| Compound | Symmetry | System | Theory | Remark | Result |
|---|---|---|---|---|---|
| Cu2O(100) with 5.6 bridging OH per nm² (a model of copper's native oxide), carrying the product of Mo(CO)6 → Mo(CO)5* + CO | - | reaction Mo(CO)5* + H2 → Mo(CO)4(H2)* + CO, 1.43 nm² surface unit cell | rev-vdW-DF2//r2SCAN+rVV10 | not checked against measurements | E(adsorbed products) − E(separated reactants) 0.90 eV; ΔE_rxn (separated reactants → separated products) 1.16 eV; desorption energy E_des of the gas-phase product 0.25 eV |
| gas-phase insertion Al(CH3CH(CH3)O)(CH3)2 + SiCl2 → Al(CH3CH(CH3)O)(SiCl2CH3)(CH3) | - | - | ωB97X-D3(BJ) | - | Hirshfeld charge on Al in the product 0.52 e; Hirshfeld charge on Si in the product 0.21 e |
| α-quartz silicon dioxide | P3₂21 | Tc atom occupying a Si lattice site (Tc_Si), charge +2, spin 1/2, about C2 symmetry, nucleus: Tc with 4 O at 1.74 to 1.75 Å, part of the defect and with the most spin | PBEsol on HSE06 geometries | transition-metal guests' couplings missed their lab check; the orbital term is left out, and may be large | axial ⁹⁹Tc hyperfine coupling b (A∥ = a + 2b) 112 MHz |
| SiH2(NMe2)2 adsorbed on bare anatase TiO2(101) | - | molecular adsorbate, areal density 0.86 nm⁻² | r2SCAN+rVV10 | not checked against measurements; partly dissociated, with a bond stretched by over 18% | adsorption energy E_ads (negative = exothermic) -1.63 eV |
| BCl₃/Ge(100)-p(2×2), clean surface with buckled dimers | - | molecular adsorbate, areal density 0.78 nm⁻² | rev-vdW-DF2//r2SCAN+rVV10 | the same calculation in r2SCAN+rVV10 missed its lab check; partly dissociated, with a bond stretched by over 18%; at best metastable, as a reacted form is lower in r2SCAN+rVV10 | adsorption energy E_ads (negative = exothermic) -0.80 eV |
| OH-terminated amorphous Al₂O₃ (7.2 OH nm⁻²) | - | reaction [C6H6N]* + Mo(cht)(CO)3 → [C6H6N]Mo(cht)(CO)2* + CO (Mo(cht)(CO)3 = tricarbonyl(cycloheptatriene)molybdenum) at a full inhibitor layer of aniline (bound by aniline + OH* → C6H6N* + H2O; 4.5 per nm²), less one molecule per cell,, cell footprint 1.11 nm², gas pressure set to 10 Pa | transition-state theory on ωB97M-V//r2SCAN+rVV10 | not checked against measurements; a spectator ligand has slipped on or left its metal; from a constrained structure, not a true saddle; one patch of a glass that a learned potential made; the slab has a lower form; with estimated vibrations | Arrhenius activation energy at 250 °C, relative to the adsorbed state 2.00 eV; log10 of the first-order rate constant for reaction of the adsorbed species, in s⁻¹, at 250 °C -7.4; log10 of the reaction probability at 250 °C -18.8 |
| fcc Cu Σ13(510)[001] STGB | - | - | DFT (PBEsol) | not checked against measurements | work of separation (W_sep) 2.92 J/m² |
| low-density a-InGaZnO₄ (ρ = 5.24 g/cm³) | - | O atom (bonded to 2 In and 2 Zn; 3.32 Å from the defect) at an O vacancy (charge 0; the missing O was bonded to 2 In and 1 Zn; nearest metals In at 1.6 Å, In at 1.7 Å, Zn at 2.2 Å, Ga at 3.2 Å and Zn at 3.3 Å) | HSE06 on r2SCAN geometries | such values missed their lab check; a learned potential made the glass | ¹⁷O QCC (C_Q) -3.86 MHz |
| pair of neutral H and He atoms in vacuum | - | lowest electronic state found, classical scattering, repulsive part of the potential, vs. center-of-mass energy | scalar-relativistic LDA | not checked against measurements | momentum-transfer cross section at 100 eV 0.120 Å²; momentum-transfer cross section at 300 eV 0.0331 Å² |
| ligand redistribution WF₆(g) + SiH₂I₂(g) → WF₅I(g) + SiH₂FI(g) | - | - | CCSD(T)//ωB97X-D3(BJ) | not checked against measurements | enthalpy of reaction at 298 K -0.8 kJ/mol |
| the aqueous oxidation of the Si-H bond of SiF3-H by peracetic acid | - | 3 further explicit waters, etchant at 1 mol/L, multistep oxidation | r2SCAN-D4/SMD//B3LYP-D4 | this method missed its lab check; B3LYP-D4 and ωB97M-V disagree, so the saddle may be misplaced | free energy of activation ΔG_act (25 °C, max. rise from reactants or any prior minimum) 26.7 kJ/mol; lg(k/s⁻¹) per bond from Eyring theory at 25 °C and c(etchant) = 1 mol/L 8.1 |
| ligand redistribution SiBr₄(g) + Al(CH₃)₂Cl(g) → SiBr₃Cl(g) + Al(CH₃)₂Br(g) | - | - | ωB97M-V//ωB97X-D3(BJ) | not checked against measurements | H(TS) − H(separated reactants) at 298 K on the singlet (S = 0) surface 59.5 kJ/mol |
| hcp Ru(0001) / 14.7 O atoms per nm² / CsCl-type NiAl(110) junction | - | bottom-to-top order, commensurate at 13:7 surface unit cells, ≤1.1% strain, close-packed directions aligned | LDA + Landauer transport | the same calculation in r2SCAN missed its lab check on sharp joins of pure metals; an idealized interface; its magnetic state is unsure; a lower structure may exist | specific resistance of the spin-up channel 5.40 fΩ m²; specific resistance, ↓ spin channel only 5.40 fΩ m² |
| TS geometry for migration of atomic hydrogen into Mo(110) | - | the most weakly bound atom of an adsorbed layer of 14.3 H atoms/nm² (8 per cell), with the others left on the surface, between its most stable site up to 2.15 Å deep and that 2.15 to 4.3 Å deep | rev-vdW-DF2 | - | height of H relative to the top atomic plane of the clean surface -2.09 Å; shortest H–Mo distance 1.77 Å; shortest distance from this hydrogen atom to another hydrogen atom of the layer 3.61 Å; Bader net atomic charge Q(H) -0.46 e |
| gaseous MoOCl(NH2) | - | name: amidochlorooxomolybdenum | binary-encounter-Bethe (BEB) theory on Hartree-Fock orbitals with an ωB97M-V threshold | not checked against measurements; Hartree-Fock's electronic state may differ from DFT's; a ground state's spin is unsure | ionization rate constant K_iz for Maxwellian electrons at T_e = 2 eV 2.4e-16 m³/s; ionization rate constant K_iz for Maxwellian electrons at T_e = 3 eV 1.9e-15 m³/s; ionization rate constant K_iz for Maxwellian electrons at T_e = 5 eV 1.3e-14 m³/s; ionization rate constant K_iz for Maxwellian electrons at T_e = 10 eV 7.2e-14 m³/s |
| Ta(CH3) adsorbed on Si-terminated TaSi2(10-12) | - | - | RPBE//rev-vdW-DF2 | the same calculation in rev-vdW-DF2 missed its lab check | formation energy w.r.t. Ta(s) + CH₄(g) + H₂(g) 0.53 eV |